Relaxed structures from a DFT study of the etch step (*Si)2(*SiCl)SiCl + Cl(g) → (*Si)2SiCl2 + *SiCl• (Cl• breaking the Si-Si dimer bond; biaxially strained by -2%) on Si(100)-(2×1), with one Cl on each dimer atom

They can include metastable forms and reference structures, such as a clean host or a free molecule. Learned potentials proposed many of the starting structures, and made any amorphous part.

A slab (Cl8H16Si56), relaxed in r2SCAN+rVV10 with the first 32 atoms held:
80
Lattice="10.6541 0 0 0 10.6541 0 0 0 27.5" pbc="T T F"
H 0.789 0.789 6.004
H 6.115 0.788 6
H 1.874 1.874 6.004
H 7.203 1.876 6
H 3.453 3.453 6.004
H 8.778 3.451 6
H 4.538 4.538 6.004
H 9.866 4.539 6
H 0.788 6.115 6
H 6.116 6.116 6.004
H 1.876 7.203 6
H 7.201 7.201 6.004
H 3.451 8.778 6
H 8.78 8.78 6.004
H 4.539 9.866 6
H 9.865 9.865 6.004
Si 0 0 6.927
Si 5.327 0 6.927
Si 2.663 2.663 6.927
Si 7.99 2.663 6.927
Si 0 5.327 6.927
Si 5.327 5.327 6.927
Si 2.663 7.99 6.927
Si 7.99 7.99 6.927
Si 3.995 1.332 8.286
Si 9.322 1.332 8.286
Si 1.332 3.995 8.286
Si 6.659 3.995 8.286
Si 3.995 6.659 8.286
Si 9.322 6.659 8.286
Si 1.332 9.322 8.286
Si 6.659 9.322 8.286
Si 7.97 0.02 9.665
Si 5.347 2.643 9.665
Si 10.634 2.684 9.665
Si 2.643 5.347 9.665
Si 8.011 5.307 9.665
Si 0.02 7.97 9.665
Si 5.307 8.011 9.665
Si 2.684 10.634 9.665
Si 1.331 1.332 10.973
Si 3.995 3.995 10.973
Si 6.659 6.659 10.973
Si 9.322 9.322 10.973
Si 6.659 1.332 11.11
Si 9.322 3.995 11.11
Si 1.332 6.659 11.11
Si 3.995 9.322 11.11
Si 0 0 12.32
Si 2.663 2.664 12.32
Si 5.327 5.327 12.32
Si 7.99 7.991 12.32
Si 5.327 0 12.521
Si 7.99 2.663 12.521
Si 0 5.327 12.521
Si 2.663 7.99 12.521
Si 9.377 1.277 13.806
Si 3.94 1.387 13.805
Si 1.387 3.941 13.805
Si 6.604 4.05 13.805
Si 4.05 6.604 13.805
Si 9.267 6.714 13.805
Si 6.713 9.268 13.806
Si 1.277 9.377 13.806
Si 2.182 0.482 15.045
Si 0.482 2.182 15.045
Si 4.845 3.145 15.045
Si 3.145 4.845 15.046
Si 7.509 5.808 15.045
Si 5.809 7.509 15.046
Si 10.172 8.472 15.046
Si 8.472 10.172 15.045
Cl 7.971 0.019 16.975
Cl 5.347 2.643 16.975
Cl 10.635 2.683 16.976
Cl 2.643 5.346 16.976
Cl 8.011 5.307 16.975
Cl 0.019 7.97 16.976
Cl 5.307 8.009 16.976
Cl 2.684 10.635 16.975

A slab (Cl9H16Si56), relaxed in r2SCAN+rVV10 with the first 32 atoms held:
81
Lattice="10.6541 0 0 0 10.6541 0 0 0 27.5" pbc="T T F"
H 0.789 0.789 6.004
H 6.115 0.788 6
H 1.874 1.874 6.004
H 7.203 1.876 6
H 3.453 3.453 6.004
H 8.778 3.451 6
H 4.538 4.538 6.004
H 9.866 4.539 6
H 0.788 6.115 6
H 6.116 6.116 6.004
H 1.876 7.203 6
H 7.201 7.201 6.004
H 3.451 8.778 6
H 8.78 8.78 6.004
H 4.539 9.866 6
H 9.865 9.865 6.004
Si 0 0 6.927
Si 5.327 0 6.927
Si 2.663 2.663 6.927
Si 7.99 2.663 6.927
Si 0 5.327 6.927
Si 5.327 5.327 6.927
Si 2.663 7.99 6.927
Si 7.99 7.99 6.927
Si 3.995 1.332 8.286
Si 9.322 1.332 8.286
Si 1.332 3.995 8.286
Si 6.659 3.995 8.286
Si 3.995 6.659 8.286
Si 9.322 6.659 8.286
Si 1.332 9.322 8.286
Si 6.659 9.322 8.286
Si 7.965 0.021 9.669
Si 5.338 2.644 9.661
Si 10.643 2.68 9.67
Si 2.642 5.349 9.673
Si 8.021 5.303 9.661
Si 0.024 7.963 9.66
Si 5.301 8.021 9.67
Si 2.679 10.637 9.672
Si 6.665 6.662 10.95
Si 1.337 1.336 10.994
Si 3.988 3.988 10.977
Si 9.324 9.312 10.959
Si 6.638 1.331 11.107
Si 9.344 4.002 11.111
Si 1.337 6.67 11.12
Si 3.981 9.323 11.126
Si 5.337 5.329 12.292
Si 7.99 7.985 12.308
Si 0.009 10.621 12.311
Si 2.655 2.682 12.36
Si 7.992 2.665 12.493
Si 5.288 0.027 12.55
Si 0.018 5.336 12.552
Si 2.673 7.97 12.572
Si 9.353 1.248 13.743
Si 6.638 4.079 13.767
Si 4.03 6.506 13.803
Si 9.281 6.738 13.814
Si 6.672 9.244 13.766
Si 1.29 9.391 13.845
Si 3.928 1.441 13.875
Si 1.404 3.963 13.864
Si 7.521 5.83 15.042
Si 5.783 7.468 15.034
Si 8.429 10.162 15.023
Si 2.153 0.517 15.115
Si 0.394 2.174 15.052
Si 4.951 3.198 15.085
Si 10.148 8.51 15.068
Si 3.039 4.675 15.446
Cl 2.47 6.444 16.433
Cl 5.795 2.511 16.828
Cl 10.131 2.646 16.829
Cl 7.973 5.388 16.995
Cl 5.408 8.052 16.964
Cl 2.651 10.537 17.003
Cl 7.94 10.581 16.966
Cl 2.606 3.435 17.142
Cl 10.436 8.122 17.064

A slab (Cl9H16Si56, net moment 1 μB), relaxed in r2SCAN+rVV10 with the first 32 atoms held:
81
Lattice="10.6541 0 0 0 10.6541 0 0 0 27.5" pbc="T T F"
H 0.789 0.789 6.004
H 6.115 0.788 6
H 1.874 1.874 6.004
H 7.203 1.876 6
H 3.453 3.453 6.004
H 8.778 3.451 6
H 4.538 4.538 6.004
H 9.866 4.539 6
H 0.788 6.115 6
H 6.116 6.116 6.004
H 1.876 7.203 6
H 7.201 7.201 6.004
H 3.451 8.778 6
H 8.78 8.78 6.004
H 4.539 9.866 6
H 9.865 9.865 6.004
Si 0 0 6.927
Si 5.327 0 6.927
Si 2.663 2.663 6.927
Si 7.99 2.663 6.927
Si 0 5.327 6.927
Si 5.327 5.327 6.927
Si 2.663 7.99 6.927
Si 7.99 7.99 6.927
Si 3.995 1.332 8.286
Si 9.322 1.332 8.286
Si 1.332 3.995 8.286
Si 6.659 3.995 8.286
Si 3.995 6.659 8.286
Si 9.322 6.659 8.286
Si 1.332 9.322 8.286
Si 6.659 9.322 8.286
Si 7.97 0.021 9.666
Si 5.348 2.643 9.664
Si 10.633 2.684 9.665
Si 2.643 5.347 9.665
Si 8.012 5.306 9.666
Si 0.02 7.97 9.664
Si 5.307 8.01 9.665
Si 2.685 10.633 9.665
Si 1.329 1.33 10.972
Si 3.996 3.995 10.972
Si 6.659 6.658 10.974
Si 9.323 9.322 10.972
Si 6.659 1.334 11.111
Si 9.323 3.994 11.113
Si 1.331 6.658 11.11
Si 3.996 9.321 11.11
Si 10.653 0 12.321
Si 2.666 2.66 12.317
Si 5.328 5.324 12.321
Si 7.993 7.989 12.319
Si 5.328 -0.001 12.519
Si 7.989 2.665 12.526
Si 0 5.329 12.527
Si 2.662 7.99 12.521
Si 9.378 1.278 13.807
Si 3.936 1.381 13.803
Si 1.385 3.933 13.803
Si 6.603 4.053 13.812
Si 4.055 6.608 13.803
Si 9.261 6.711 13.811
Si 6.718 9.27 13.801
Si 1.273 9.375 13.805
Si 2.179 0.475 15.049
Si 3.16 4.839 15.035
Si 5.809 7.52 15.048
Si 10.171 8.469 15.048
Si 0.483 2.179 15.053
Si 4.853 3.126 15.052
Si 7.503 5.811 15.061
Si 8.474 10.172 15.051
Cl 7.977 0.02 16.978
Cl 5.339 2.606 16.97
Cl 10.639 2.688 16.979
Cl 2.588 5.329 16.96
Cl 7.993 5.308 16.986
Cl 0.02 7.963 16.973
Cl 5.285 8.048 16.955
Cl 2.669 10.624 16.976
Cl 4.401 5.333 19.161

A slab (Cl9H16Si56), relaxed in r2SCAN+rVV10 with the first 32 atoms held:
81
Lattice="10.6541 0 0 0 10.6541 0 0 0 27.5" pbc="T T F"
H 0.789 0.789 6.004
H 6.115 0.788 6
H 1.874 1.874 6.004
H 7.203 1.876 6
H 3.453 3.453 6.004
H 8.778 3.451 6
H 4.538 4.538 6.004
H 9.866 4.539 6
H 0.788 6.115 6
H 6.116 6.116 6.004
H 1.876 7.203 6
H 7.201 7.201 6.004
H 3.451 8.778 6
H 8.78 8.78 6.004
H 4.539 9.866 6
H 9.865 9.865 6.004
Si 0 0 6.927
Si 5.327 0 6.927
Si 2.663 2.663 6.927
Si 7.99 2.663 6.927
Si 0 5.327 6.927
Si 5.327 5.327 6.927
Si 2.663 7.99 6.927
Si 7.99 7.99 6.927
Si 3.995 1.332 8.286
Si 9.322 1.332 8.286
Si 1.332 3.995 8.286
Si 6.659 3.995 8.286
Si 3.995 6.659 8.286
Si 9.322 6.659 8.286
Si 1.332 9.322 8.286
Si 6.659 9.322 8.286
Si 7.977 0.014 9.668
Si 5.357 2.634 9.655
Si 10.643 2.677 9.655
Si 8.002 5.314 9.655
Si 2.634 5.357 9.655
Si 0.014 7.976 9.668
Si 5.314 8.002 9.655
Si 2.677 10.643 9.655
Si 3.995 3.995 10.94
Si 1.327 1.327 10.99
Si 6.664 6.664 10.99
Si 9.323 9.322 11.005
Si 6.664 1.327 11.114
Si 9.322 3.995 11.077
Si 1.328 6.663 11.114
Si 3.995 9.322 11.077
Si 2.677 2.676 12.301
Si 5.314 5.314 12.301
Si 0.005 0.004 12.365
Si 7.986 7.986 12.365
Si 8.021 2.653 12.5
Si 10.625 5.337 12.5
Si 2.654 8.02 12.5
Si 5.338 10.624 12.501
Si 3.897 1.323 13.745
Si 1.323 3.896 13.745
Si 6.668 4.094 13.745
Si 4.095 6.668 13.745
Si 9.371 1.285 13.849
Si 9.275 6.705 13.849
Si 6.706 9.275 13.85
Si 1.286 9.369 13.85
Si 2.706 5.285 14.95
Si 5.283 2.707 14.952
Si 2.177 0.485 15.072
Si 0.487 2.175 15.072
Si 7.505 5.814 15.072
Si 5.816 7.504 15.072
Si 10.165 8.479 15.081
Si 8.481 10.165 15.081
Cl 3.997 3.995 16.247
Cl 6.159 1.83 16.554
Cl 1.835 6.158 16.556
Cl 2.763 0.044 17.002
Cl 0.048 2.761 17.002
Cl 7.946 5.228 17.001
Cl 5.23 7.944 17.002
Cl 10.427 8.214 17.112
Cl 8.219 10.43 17.112

A slab (Cl9H16Si56, net moment 1 μB), relaxed in r2SCAN+rVV10 with the first 32 atoms held:
81
Lattice="10.6541 0 0 0 10.6541 0 0 0 27.5" pbc="T T F"
H 0.789 0.789 6.004
H 6.115 0.788 6
H 1.874 1.874 6.004
H 7.203 1.876 6
H 3.453 3.453 6.004
H 8.778 3.451 6
H 4.538 4.538 6.004
H 9.866 4.539 6
H 0.788 6.115 6
H 6.116 6.116 6.004
H 1.876 7.203 6
H 7.201 7.201 6.004
H 3.451 8.778 6
H 8.78 8.78 6.004
H 4.539 9.866 6
H 9.865 9.865 6.004
Si 0 0 6.927
Si 5.327 0 6.927
Si 2.663 2.663 6.927
Si 7.99 2.663 6.927
Si 0 5.327 6.927
Si 5.327 5.327 6.927
Si 2.663 7.99 6.927
Si 7.99 7.99 6.927
Si 3.995 1.332 8.286
Si 9.322 1.332 8.286
Si 1.332 3.995 8.286
Si 6.659 3.995 8.286
Si 3.995 6.659 8.286
Si 9.322 6.659 8.286
Si 1.332 9.322 8.286
Si 6.659 9.322 8.286
Si 7.975 0.016 9.669
Si 5.351 2.639 9.66
Si 10.64 2.685 9.661
Si 8.009 5.315 9.661
Si 2.638 5.353 9.668
Si 0.02 7.971 9.675
Si 5.305 8.005 9.661
Si 2.676 10.635 9.662
Si 1.327 1.33 10.978
Si 3.997 3.993 10.959
Si 6.66 6.663 10.978
Si 9.323 9.322 10.993
Si 6.66 1.33 11.108
Si 9.346 4.022 11.093
Si 1.331 6.66 11.13
Si 3.968 9.298 11.093
Si 0.005 0.002 12.343
Si 2.675 2.664 12.309
Si 5.327 5.315 12.308
Si 7.989 7.986 12.343
Si 8.022 2.685 12.475
Si 5.305 10.623 12.475
Si 0.001 5.338 12.555
Si 2.652 7.988 12.556
Si 3.915 1.334 13.76
Si 9.372 1.315 13.793
Si 1.401 3.906 13.803
Si 6.658 4.076 13.759
Si 4.085 6.588 13.804
Si 6.675 9.272 13.793
Si 9.274 6.743 13.861
Si 1.248 9.37 13.862
Si 5.076 2.916 14.952
Si 8.392 10.252 15.007
Si 2.174 0.481 15.068
Si 0.477 2.18 15.064
Si 7.51 5.816 15.067
Si 5.811 7.513 15.064
Si 10.068 8.577 15.095
Si 2.789 5.2 15.159
Cl 1.459 6.539 16.002
Cl 5.782 2.214 16.733
Cl 2.71 0.019 16.997
Cl 7.96 0.028 16.966
Cl 10.646 2.739 16.982
Cl 3.51 4.469 16.96
Cl 7.973 5.281 16.997
Cl 5.251 7.996 16.982
Cl 10.221 8.423 17.155

A slab (Cl9H16Si56), relaxed in r2SCAN+rVV10 with the first 32 atoms held:
81
Lattice="10.6541 0 0 0 10.6541 0 0 0 27.5" pbc="T T F"
H 0.789 0.789 6.004
H 6.115 0.788 6
H 1.874 1.874 6.004
H 7.203 1.876 6
H 3.453 3.453 6.004
H 8.778 3.451 6
H 4.538 4.538 6.004
H 9.866 4.539 6
H 0.788 6.115 6
H 6.116 6.116 6.004
H 1.876 7.203 6
H 7.201 7.201 6.004
H 3.451 8.778 6
H 8.78 8.78 6.004
H 4.539 9.866 6
H 9.865 9.865 6.004
Si 0 0 6.927
Si 5.327 0 6.927
Si 2.663 2.663 6.927
Si 7.99 2.663 6.927
Si 0 5.327 6.927
Si 5.327 5.327 6.927
Si 2.663 7.99 6.927
Si 7.99 7.99 6.927
Si 3.995 1.332 8.286
Si 9.322 1.332 8.286
Si 1.332 3.995 8.286
Si 6.659 3.995 8.286
Si 3.995 6.659 8.286
Si 9.322 6.659 8.286
Si 1.332 9.322 8.286
Si 6.659 9.322 8.286
Si 7.977 0.014 9.668
Si 5.357 2.634 9.655
Si 10.643 2.676 9.655
Si 8.002 5.314 9.655
Si 2.634 5.357 9.655
Si 0.014 7.976 9.668
Si 5.314 8.002 9.655
Si 2.677 10.643 9.655
Si 3.995 3.995 10.939
Si 1.327 1.326 10.99
Si 6.664 6.664 10.99
Si 9.322 9.322 11.005
Si 6.664 1.327 11.114
Si 9.322 3.995 11.078
Si 1.328 6.663 11.114
Si 3.995 9.322 11.078
Si 2.676 2.677 12.3
Si 5.315 5.313 12.3
Si 0.006 0.003 12.366
Si 7.985 7.986 12.365
Si 8.021 2.653 12.5
Si 10.625 5.337 12.5
Si 2.653 8.02 12.501
Si 5.338 10.624 12.501
Si 3.895 1.323 13.744
Si 1.324 3.897 13.745
Si 6.667 4.093 13.745
Si 4.096 6.667 13.744
Si 9.371 1.286 13.849
Si 9.274 6.704 13.848
Si 6.706 9.276 13.852
Si 1.285 9.368 13.852
Si 2.709 5.285 14.949
Si 5.281 2.707 14.95
Si 2.176 0.485 15.072
Si 0.487 2.176 15.072
Si 7.505 5.813 15.071
Si 5.816 7.503 15.072
Si 10.163 8.477 15.082
Si 8.483 10.166 15.082
Cl 3.997 3.994 16.248
Cl 6.155 1.824 16.55
Cl 1.84 6.165 16.553
Cl 2.76 0.043 17.002
Cl 0.05 2.765 17.002
Cl 7.943 5.223 17
Cl 5.233 7.943 17.003
Cl 10.416 8.203 17.113
Cl 8.228 10.439 17.113
